Relaxed structures from a DFT study of the reaction CH3CH2OH* → CH3CH2O* + H* on Ir(111) precovered with 2.9 PF3 per nm²

They can include metastable forms and reference structures, such as a clean host or a free molecule. Learned potentials proposed many of the starting structures, and made any amorphous part.

A slab (F9Ir96P3), relaxed in rev-vdW-DF2 with the first 64 atoms held:
108
Lattice="10.9144 0 0 -5.4572 9.4522 0 0 0 30" pbc="T T F"
Ir 1.364 0.788 6
Ir 4.093 0.788 6
Ir 6.822 0.788 6
Ir 9.55 0.788 6
Ir 0 3.151 6
Ir 2.729 3.151 6
Ir 5.457 3.151 6
Ir 8.186 3.151 6
Ir -1.364 5.514 6
Ir 1.364 5.514 6
Ir 4.093 5.514 6
Ir 6.822 5.514 6
Ir -2.729 7.877 6
Ir 0 7.877 6
Ir 2.729 7.877 6
Ir 5.457 7.877 6
Ir 0 0 8.228
Ir 2.729 0 8.228
Ir 5.457 0 8.228
Ir 8.186 0 8.228
Ir -1.364 2.363 8.228
Ir 1.364 2.363 8.228
Ir 4.093 2.363 8.228
Ir 6.822 2.363 8.228
Ir -2.729 4.726 8.228
Ir 0 4.726 8.228
Ir 2.729 4.726 8.228
Ir 5.457 4.726 8.228
Ir -4.093 7.089 8.228
Ir -1.364 7.089 8.228
Ir 1.364 7.089 8.228
Ir 4.093 7.089 8.228
Ir 0 1.575 10.456
Ir 2.729 1.575 10.456
Ir 5.457 1.575 10.456
Ir 8.186 1.575 10.456
Ir -1.364 3.938 10.456
Ir 1.364 3.938 10.456
Ir 4.093 3.938 10.456
Ir 6.822 3.938 10.456
Ir -2.729 6.301 10.456
Ir 0 6.301 10.456
Ir 2.729 6.301 10.456
Ir 5.457 6.301 10.456
Ir -4.093 8.665 10.456
Ir -1.364 8.665 10.456
Ir 1.364 8.665 10.456
Ir 4.093 8.665 10.456
Ir 1.364 0.788 12.684
Ir 4.093 0.788 12.684
Ir 6.822 0.788 12.684
Ir 9.55 0.788 12.684
Ir 0 3.151 12.684
Ir 2.729 3.151 12.684
Ir 5.457 3.151 12.684
Ir 8.186 3.151 12.684
Ir -1.364 5.514 12.684
Ir 1.364 5.514 12.684
Ir 4.093 5.514 12.684
Ir 6.822 5.514 12.684
Ir -2.729 7.877 12.684
Ir 0 7.877 12.684
Ir 2.729 7.877 12.684
Ir 5.457 7.877 12.684
Ir 8.19 0.005 14.916
Ir 1.359 2.366 14.899
Ir 4.106 2.367 14.897
Ir 6.836 2.36 14.913
Ir 9.543 2.357 14.912
Ir -2.722 4.723 14.886
Ir 0.002 4.735 14.913
Ir 2.733 4.732 14.887
Ir 5.466 4.738 14.914
Ir -1.354 7.077 14.912
Ir 1.362 7.083 14.916
Ir 4.102 7.084 14.916
Ir 6.816 7.077 14.914
Ir -2.725 9.439 14.897
Ir 0.014 9.445 14.888
Ir 5.455 9.445 14.887
Ir 0.04 1.567 17.069
Ir 2.745 1.566 17.075
Ir 5.447 1.566 17.073
Ir -1.362 3.934 17.071
Ir 1.391 3.91 17.073
Ir 4.087 3.917 17.069
Ir 6.839 3.934 17.069
Ir -2.71 6.288 17.069
Ir 2.747 6.284 17.068
Ir -4.078 8.68 17.074
Ir -1.363 8.68 17.068
Ir 1.361 8.664 17.068
Ir 4.113 8.663 17.068
Ir 8.199 1.567 17.303
Ir 0.015 6.292 17.304
Ir 5.473 6.294 17.303
P 8.199 1.564 19.458
P 0.021 6.291 19.458
P 5.474 6.296 19.458
F 7.535 0.362 20.223
F 9.568 1.589 20.227
F 7.491 2.737 20.228
F -0.641 5.09 20.225
F 4.824 5.092 20.227
F 1.395 6.312 20.222
F 6.847 6.334 20.223
F -0.68 7.463 20.231
F 4.759 7.465 20.227
